- Cs2K3AuP2 (P63/mmc, No. 194): r²SCAN+rVV10 electron density-of-states effective mass 0.38 m₀, effective density of states in the conduction band at 300 K 5.8e+18 cm⁻³, energy offset of the second conduction band from the first 0.26 eV, effective mass (holes) 1.4 m₀, valence band DOS mass 3.3 m₀, effective valence band density of states (300 K) 1.5e+20 cm⁻³
- CsNaAg2Cl4 (I222): r²SCAN+rVV10 electron density-of-states effective mass 0.64 m₀, effective density of states in the conduction band at 300 K 1.3e+19 cm⁻³, energy offset of the second conduction band from the first 1.65 eV, effective mass (holes) 0.91 m₀, valence band DOS mass 0.93 m₀, effective valence band density of states (300 K) 2.2e+19 cm⁻³
- Pa6UN12 (R-3, No. 148): r2SCAN meta-GGA electron density-of-states effective mass 7.8 m₀, effective density of states in the conduction band at 300 K 5.5e+20 cm⁻³, energy offset of the second conduction band from the first 0.23 eV, effective mass (holes) 2.9 m₀, valence band DOS mass 8.2 m₀, effective valence band density of states (300 K) 5.9e+20 cm⁻³
- ordered Na2.5Li0.5FeCO7P (Pm, No. 6): r²SCAN+U electron density-of-states effective mass 3.5 m₀, effective density of states in the conduction band at 300 K 1.7e+20 cm⁻³, gap to the next-higher conduction band in the same spin channel 0.10 eV, valence band DOS mass 23 m₀, effective valence band density of states (300 K) 2.8e+21 cm⁻³, VB1–VB2 splitting in the spin channel of the VBM 0.09 eV